Simulation summary

Formula	Space group	Method	Surface formation energy [J m-2]
(1 1 -1)-oriented double perovskite Ca2FeSbO6 surface	-	r²SCAN+U	1.40
(1 1 1)-oriented LuSb15Br48 surface	Cm, #8	r²SCAN+rVV10	0.17